Q: What does HSE06 on r²SCAN geometries give for the O atom (of those within 4 Å) whose 1s level changes most at an O vacancy (charge +2) in amorphous phase of InGaZnO₄ (3 K/ps quench) (remark: such values missed their lab check; a learned potential made the glass; some sites aren't minima in HSE06; some sites include a lasting rearrangement of the glass)?
A: The absolute value of C_Q(¹⁷O), averaged over 28 sites is 4.03 MHz, the ¹⁷O NMR quadrupolar coupling magnitude abs(C_Q), lowest of 28 sites is 1.60 MHz, the ¹⁷O NMR quadrupolar coupling magnitude abs(C_Q), highest of 28 sites is 7.18 MHz, the site-to-site variation in the absolute ¹⁷O quadrupole coupling constant C_Q (1σ, 28 sites) is 1.53 MHz, the ¹⁷O C_Q magnitude (mean of the 3 sites with 2 In and 2 Ga neighbors) is 2.32 MHz and the size of the quadrupole coupling C_Q of ¹⁷O (mean over the 3 sites where it's bonded to 2 In, 1 Ga and 1 Zn) is 2.56 MHz.

Q: What does LAK on r²SCAN geometries give for the O atom (of those within 4 Å) whose 1s level changes most at an O vacancy (charge +2) in amorphous indium gallium zinc oxide with an atomic ratio of In:Ga:Zn = 1:4:1 (remark: such values missed their lab check; a learned potential made the glass; some sites include a lasting rearrangement of the glass)?
A: The absolute value of C_Q(¹⁷O), averaged over 8 sites is 4.37 MHz, the ¹⁷O NMR quadrupolar coupling magnitude abs(C_Q), lowest of 8 sites is 3.19 MHz, the ¹⁷O NMR quadrupolar coupling magnitude abs(C_Q), highest of 8 sites is 6.32 MHz and the site-to-site variation in the absolute ¹⁷O quadrupole coupling constant C_Q (1σ, 8 sites) is 1.10 MHz.

Q: What does r2SCAN meta-GGA give for the O atom (of those within 4 Å) whose 1s level changes most at an O vacancy (charge +2) in amorphous indium gallium zinc oxide with an atomic ratio of In:Ga:Zn = 1:1:2 (remark: such values missed their lab check; a learned potential made the glass; some sites aren't minima in HSE06; most sites include a lasting rearrangement of the glass)?
A: The absolute value of C_Q(¹⁷O), averaged over 19 sites is 3.25 MHz, the ¹⁷O NMR quadrupolar coupling magnitude abs(C_Q), lowest of 19 sites is 1.57 MHz, the ¹⁷O NMR quadrupolar coupling magnitude abs(C_Q), highest of 19 sites is 6.44 MHz, the site-to-site variation in the absolute ¹⁷O quadrupole coupling constant C_Q (1σ, 19 sites) is 1.32 MHz, the ¹⁷O C_Q magnitude (mean of the 3 sites with 1 Ga and 3 Zn neighbors) is 2.47 MHz and the size of the quadrupole coupling C_Q of ¹⁷O (mean over the 5 sites where it's bonded to 1 In, 1 Ga and 2 Zn) is 2.82 MHz.

Q: What does HSE06 on r²SCAN geometries give for the O atom (of those within 4 Å) whose 1s level changes most at interstitial H (charge -1) in amorphous Ga-Zn-O with Ga:Zn = 1:1 (remark: such values missed their lab check; a learned potential made the glass; some sites include a lasting rearrangement of the glass; most sites probably have a lower form)?
A: The absolute value of C_Q(¹⁷O), averaged over 8 sites is 4.19 MHz, the ¹⁷O NMR quadrupolar coupling magnitude abs(C_Q), lowest of 8 sites is 2.10 MHz, the ¹⁷O NMR quadrupolar coupling magnitude abs(C_Q), highest of 8 sites is 5.45 MHz and the site-to-site variation in the absolute ¹⁷O quadrupole coupling constant C_Q (1σ, 8 sites) is 1.01 MHz.

Task: estimate the LAK on r²SCAN geometries result for the O atom (of those within 4 Å) whose 1s level changes most at an O vacancy (charge +2) in amorphous In-Ga-O with In:Ga = 3:1 (remark: such values missed their lab check; a learned potential made the glass; some sites include a lasting rearrangement of the glass).
Answer: size of the quadrupole coupling C_Q of ¹⁷O (mean over the 4 sites where it's bonded to 4 In) 2.93 MHz

Task: estimate the HSE06 on r²SCAN geometries result for a hydroxyl's O at interstitial H (charge -1; with two electrons trapped on metals) in amorphous indium gallium zinc oxide with an atomic ratio of In:Ga:Zn = 1:3:6 (remark: such values missed their lab check; a learned potential made the glass; some sites may ionize in a larger cell; some sites include a lasting rearrangement of the glass; most sites are probably less stable than at charge +1).
Answer: absolute value of C_Q(¹⁷O), averaged over 16 sites 5.50 MHz, ¹⁷O NMR quadrupolar coupling magnitude abs(C_Q), lowest of 16 sites 3.96 MHz, ¹⁷O NMR quadrupolar coupling magnitude abs(C_Q), highest of 16 sites 7.58 MHz, site-to-site variation in the absolute ¹⁷O quadrupole coupling constant C_Q (1σ, 16 sites) 1.01 MHz, ¹⁷O C_Q magnitude (mean of the 6 sites with 1 Ga and 2 Zn neighbors) 5.05 MHz and size of the quadrupole coupling C_Q of ¹⁷O (mean over the 3 sites where it's bonded to 2 Zn) 5.69 MHz

Task: estimate the r2SCAN meta-GGA result for a hydroxyl's O at interstitial H (charge +1) in amorphous indium gallium zinc oxide with an atomic ratio of In:Ga:Zn = 2:1:1 (remark: such values missed their lab check; a learned potential made the glass; some sites aren't minima in HSE06; some sites include a lasting rearrangement of the glass).
Answer: absolute value of C_Q(¹⁷O), averaged over 27 sites 5.12 MHz, ¹⁷O NMR quadrupolar coupling magnitude abs(C_Q), lowest of 27 sites 2.90 MHz, ¹⁷O NMR quadrupolar coupling magnitude abs(C_Q), highest of 27 sites 6.95 MHz, site-to-site variation in the absolute ¹⁷O quadrupole coupling constant C_Q (1σ, 27 sites) 1.04 MHz, ¹⁷O C_Q magnitude (mean of the 6 sites with 2 In and 1 Zn neighbors) 5.10 MHz and size of the quadrupole coupling C_Q of ¹⁷O (mean over the 7 sites where it's bonded to 3 In) 5.77 MHz

Q: What does LAK on r²SCAN geometries give for the O atom (of those within 4 Å) whose 1s level changes most at interstitial H (charge -1) in amorphous In-Zn oxide (In:Zn = 1:1) (remark: such values missed their lab check; a learned potential made the glass; some sites may ionize in a larger cell; some sites include a lasting rearrangement of the glass; most sites probably have a lower form)?
A: The ¹⁷O C_Q magnitude (mean of the 3 sites with 3 In and 1 Zn neighbors) is 2.63 MHz.

Task: estimate the LAK on r²SCAN geometries result for the O atom (of those within 4 Å) whose 1s level changes most at an O vacancy holding one H (charge +1) in amorphous indium gallium zinc oxide with an atomic ratio of In:Ga:Zn = 10:1:1 (remark: such values missed their lab check; a learned potential made the glass).
Answer: absolute value of C_Q(¹⁷O), averaged over 12 sites 2.52 MHz, ¹⁷O NMR quadrupolar coupling magnitude abs(C_Q), lowest of 12 sites 1.21 MHz, ¹⁷O NMR quadrupolar coupling magnitude abs(C_Q), highest of 12 sites 5.08 MHz, site-to-site variation in the absolute ¹⁷O quadrupole coupling constant C_Q (1σ, 12 sites) 1.29 MHz, size of the quadrupole coupling C_Q of ¹⁷O (mean over the 3 sites where it's bonded to 3 In) 3.77 MHz and size of the quadrupole coupling C_Q of ¹⁷O (mean over the 3 sites where it's bonded to 4 In) 2.10 MHz

Task: estimate the HSE06 on r²SCAN geometries result for the O atom (of those within 4 Å) whose 1s level changes most at interstitial H (charge -1) in amorphous indium gallium zinc oxide with an atomic ratio of In:Ga:Zn = 2:2:1 (remark: such values missed their lab check; a learned potential made the glass; some sites aren't minima in HSE06; some sites include a lasting rearrangement of the glass; most sites probably have a lower form).
Answer: ¹⁷O C_Q magnitude (mean of the 3 sites with 3 In and 1 Ga neighbors) 2.08 MHz, size of the quadrupole coupling C_Q of ¹⁷O (mean over the 3 sites where it's bonded to 4 In) 2.77 MHz, ¹⁷O C_Q magnitude (mean of the 3 sites with 1 In and 2 Ga neighbors) 5.15 MHz and size of the quadrupole coupling C_Q of ¹⁷O (mean over the 4 sites where it's bonded to 1 In, 1 Ga and 1 Zn) 4.68 MHz

Task: estimate the LAK on r²SCAN geometries result for the O atom (of those within 4 Å) whose 1s level changes most at an O vacancy (charge 0) in amorphous indium gallium zinc oxide with an atomic ratio of In:Ga:Zn = 1:3:2 (remark: such values missed their lab check; a learned potential made the glass).
Answer: ¹⁷O C_Q magnitude (mean of the 3 sites with 1 In and 2 Ga neighbors) 5.54 MHz and size of the quadrupole coupling C_Q of ¹⁷O (mean over the 3 sites where it's bonded to 1 In, 2 Ga and 1 Zn) 2.38 MHz

Q: What does r2SCAN meta-GGA give for the O atom (of those within 4 Å) whose 1s level changes most at an O vacancy holding one H (charge -1; with two electrons trapped on metals) in amorphous In-Ga-Zn oxide (In:Ga:Zn = 2:1:2) (remark: such values missed their lab check; a learned potential made the glass; most sites may ionize in a larger cell; some sites aren't minima in HSE06; some sites include a lasting rearrangement of the glass; most sites are probably less stable than at charge +1)?
A: The absolute value of C_Q(¹⁷O), averaged over 10 sites is 3.94 MHz, the ¹⁷O NMR quadrupolar coupling magnitude abs(C_Q), lowest of 10 sites is 1.84 MHz, the ¹⁷O NMR quadrupolar coupling magnitude abs(C_Q), highest of 10 sites is 6.30 MHz and the site-to-site variation in the absolute ¹⁷O quadrupole coupling constant C_Q (1σ, 10 sites) is 1.28 MHz.

Q: What does HSE06 on r²SCAN geometries give for the O atom (of those within 4 Å) whose 1s level changes most at an O vacancy holding one H (charge +1) in amorphous indium gallium zinc oxide with an atomic ratio of In:Ga:Zn = 4:1:1 (remark: such values missed their lab check; a learned potential made the glass; some sites include a lasting rearrangement of the glass)?
A: The absolute value of C_Q(¹⁷O), averaged over 12 sites is 3.52 MHz, the ¹⁷O NMR quadrupolar coupling magnitude abs(C_Q), lowest of 12 sites is 1.83 MHz, the ¹⁷O NMR quadrupolar coupling magnitude abs(C_Q), highest of 12 sites is 5.65 MHz and the site-to-site variation in the absolute ¹⁷O quadrupole coupling constant C_Q (1σ, 12 sites) is 1.24 MHz.

Task: estimate the HSE06 on r²SCAN geometries result for the O atom (of those within 4 Å) whose 1s level changes most at an O vacancy holding two H (charge 0) in amorphous indium gallium zinc oxide with an atomic ratio of In:Ga:Zn = 5:1:6 (remark: such values missed their lab check; a learned potential made the glass; some sites include a lasting rearrangement of the glass).
Answer: absolute value of C_Q(¹⁷O), averaged over 4 sites 2.38 MHz, ¹⁷O NMR quadrupolar coupling magnitude abs(C_Q), lowest of 4 sites 1.51 MHz, ¹⁷O NMR quadrupolar coupling magnitude abs(C_Q), highest of 4 sites 3.27 MHz and site-to-site variation in the absolute ¹⁷O quadrupole coupling constant C_Q (1σ, 4 sites) 0.72 MHz

Task: estimate the r2SCAN meta-GGA result for the O atom (of those within 4 Å) whose 1s level changes most at interstitial H (charge -1) in amorphous indium gallium zinc oxide with an atomic ratio of In:Ga:Zn = 3:1:2 (remark: such values missed their lab check; a learned potential made the glass; some sites aren't minima in HSE06; some sites include a lasting rearrangement of the glass; most sites probably have a lower form).
Answer: absolute value of C_Q(¹⁷O), averaged over 22 sites 3.94 MHz, ¹⁷O NMR quadrupolar coupling magnitude abs(C_Q), lowest of 22 sites 1.50 MHz, ¹⁷O NMR quadrupolar coupling magnitude abs(C_Q), highest of 22 sites 6.33 MHz, site-to-site variation in the absolute ¹⁷O quadrupole coupling constant C_Q (1σ, 22 sites) 1.19 MHz, ¹⁷O C_Q magnitude (mean of the 7 sites with 2 In and 1 Ga neighbors) 4.45 MHz and ¹⁷O C_Q magnitude (mean of the 4 sites with 2 In and 1 Zn neighbors) 4.95 MHz

Task: estimate the r2SCAN meta-GGA result for the O atom (of those within 4 Å) whose 1s level changes most at an O vacancy holding one H (charge +1) in amorphous Ga-Zn oxide (Ga:Zn = 2:1) (remark: such values missed their lab check; a learned potential made the glass; some sites include a lasting rearrangement of the glass).
Answer: absolute value of C_Q(¹⁷O), averaged over 6 sites 4.73 MHz, ¹⁷O NMR quadrupolar coupling magnitude abs(C_Q), lowest of 6 sites 2.45 MHz, ¹⁷O NMR quadrupolar coupling magnitude abs(C_Q), highest of 6 sites 6.46 MHz and site-to-site variation in the absolute ¹⁷O quadrupole coupling constant C_Q (1σ, 6 sites) 1.65 MHz

Q: What does HSE06 on r²SCAN geometries give for the O atom (of those within 4 Å) whose 1s level changes most at an O vacancy holding one H (charge +1) in amorphous In-Ga-O with In:Ga = 1:5 (remark: such values missed their lab check; a learned potential made the glass; some sites include a lasting rearrangement of the glass)?
A: The absolute value of C_Q(¹⁷O), averaged over 6 sites is 4.51 MHz, the ¹⁷O NMR quadrupolar coupling magnitude abs(C_Q), lowest of 6 sites is 1.82 MHz, the ¹⁷O NMR quadrupolar coupling magnitude abs(C_Q), highest of 6 sites is 5.94 MHz and the site-to-site variation in the absolute ¹⁷O quadrupole coupling constant C_Q (1σ, 6 sites) is 1.60 MHz.

Task: estimate the HSE06 on r²SCAN geometries result for the O atom (of those within 4 Å) whose 1s level changes most at an O vacancy (charge +2) in amorphous In-Ga-O with In:Ga = 1:2 (remark: such values missed their lab check; a learned potential made the glass; some sites include a lasting rearrangement of the glass).
Answer: absolute value of C_Q(¹⁷O), averaged over 8 sites 4.53 MHz, ¹⁷O NMR quadrupolar coupling magnitude abs(C_Q), lowest of 8 sites 0.49 MHz, ¹⁷O NMR quadrupolar coupling magnitude abs(C_Q), highest of 8 sites 6.92 MHz, site-to-site variation in the absolute ¹⁷O quadrupole coupling constant C_Q (1σ, 8 sites) 2.39 MHz, ¹⁷O C_Q magnitude (mean of the 3 sites with 2 In and 2 Ga neighbors) 1.89 MHz and ¹⁷O C_Q magnitude (mean of the 3 sites with 1 In and 2 Ga neighbors) 5.86 MHz

Q: What does HSE06 on r²SCAN geometries give for a hydroxyl's O at interstitial H (charge -1; with two electrons trapped on metals) in amorphous indium gallium zinc oxide with an atomic ratio of In:Ga:Zn = 3:2:1 (remark: such values missed their lab check; a learned potential made the glass; some sites may ionize in a larger cell; some sites include a lasting rearrangement of the glass; most sites are probably less stable than at charge +1)?
A: The absolute value of C_Q(¹⁷O), averaged over 8 sites is 5.61 MHz, the ¹⁷O NMR quadrupolar coupling magnitude abs(C_Q), lowest of 8 sites is 4.36 MHz, the ¹⁷O NMR quadrupolar coupling magnitude abs(C_Q), highest of 8 sites is 6.44 MHz and the site-to-site variation in the absolute ¹⁷O quadrupole coupling constant C_Q (1σ, 8 sites) is 0.86 MHz.

Q: What does HSE06 on r²SCAN geometries give for a hydroxyl's O at interstitial H (charge -1; with two electrons trapped on metals) in amorphous In-Zn oxide (In:Zn = 2:1) (remark: such values missed their lab check; a learned potential made the glass; most sites may ionize in a larger cell; some sites aren't minima in HSE06; most sites include a lasting rearrangement of the glass; most sites are probably less stable than at charge +1)?
A: The absolute value of C_Q(¹⁷O), averaged over 8 sites is 5.38 MHz, the ¹⁷O NMR quadrupolar coupling magnitude abs(C_Q), lowest of 8 sites is 4.54 MHz, the ¹⁷O NMR quadrupolar coupling magnitude abs(C_Q), highest of 8 sites is 6.48 MHz and the site-to-site variation in the absolute ¹⁷O quadrupole coupling constant C_Q (1σ, 8 sites) is 0.80 MHz.

Q: What does r2SCAN meta-GGA give for the O atom (of those within 4 Å) whose 1s level changes most at an O vacancy (charge +2) in amorphous indium gallium zinc oxide with an atomic ratio of In:Ga:Zn = 1:2:1 (remark: such values missed their lab check; a learned potential made the glass; some sites include a lasting rearrangement of the glass)?
A: The absolute value of C_Q(¹⁷O), averaged over 16 sites is 4.08 MHz, the ¹⁷O NMR quadrupolar coupling magnitude abs(C_Q), lowest of 16 sites is 1.73 MHz, the ¹⁷O NMR quadrupolar coupling magnitude abs(C_Q), highest of 16 sites is 5.92 MHz and the site-to-site variation in the absolute ¹⁷O quadrupole coupling constant C_Q (1σ, 16 sites) is 1.36 MHz.

Q: What does LAK on r²SCAN geometries give for a hydroxyl's O at interstitial H (charge -1; with two electrons trapped on metals) in amorphous In-Ga-Zn oxide (In:Ga:Zn = 1:1:4) (remark: such values missed their lab check; a learned potential made the glass; most sites may ionize in a larger cell; some sites aren't minima in HSE06; some sites include a lasting rearrangement of the glass; most sites are probably less stable than at charge +1)?
A: The absolute value of C_Q(¹⁷O), averaged over 16 sites is 5.56 MHz, the ¹⁷O NMR quadrupolar coupling magnitude abs(C_Q), lowest of 16 sites is 3.79 MHz, the ¹⁷O NMR quadrupolar coupling magnitude abs(C_Q), highest of 16 sites is 6.74 MHz and the site-to-site variation in the absolute ¹⁷O quadrupole coupling constant C_Q (1σ, 16 sites) is 0.88 MHz.

Q: What does r2SCAN meta-GGA give for the O atom (of those within 4 Å) whose 1s level changes most at an O vacancy (charge 0) in amorphous In-Ga-Zn oxide (In:Ga:Zn = 4:2:3) (remark: such values missed their lab check; a learned potential made the glass; some sites may ionize in a larger cell; some sites include a lasting rearrangement of the glass)?
A: The absolute value of C_Q(¹⁷O), averaged over 19 sites is 3.45 MHz, the ¹⁷O NMR quadrupolar coupling magnitude abs(C_Q), lowest of 19 sites is 1.69 MHz, the ¹⁷O NMR quadrupolar coupling magnitude abs(C_Q), highest of 19 sites is 5.13 MHz, the site-to-site variation in the absolute ¹⁷O quadrupole coupling constant C_Q (1σ, 19 sites) is 1.09 MHz, the ¹⁷O C_Q magnitude (mean of the 3 sites with 3 In and 1 Zn neighbors) is 2.55 MHz and the size of the quadrupole coupling C_Q of ¹⁷O (mean over the 3 sites where it's bonded to 1 In, 1 Ga and 1 Zn) is 4.51 MHz.

Task: estimate the HSE06 on r²SCAN geometries result for the O atom (of those within 4 Å) whose 1s level changes most at an O vacancy (charge 0) in amorphous Ga-Zn oxide (Ga:Zn = 1:5) (remark: such values missed their lab check; a learned potential made the glass).
Answer: absolute value of C_Q(¹⁷O), averaged over 8 sites 3.67 MHz, ¹⁷O NMR quadrupolar coupling magnitude abs(C_Q), lowest of 8 sites 2.15 MHz, ¹⁷O NMR quadrupolar coupling magnitude abs(C_Q), highest of 8 sites 4.74 MHz and site-to-site variation in the absolute ¹⁷O quadrupole coupling constant C_Q (1σ, 8 sites) 0.80 MHz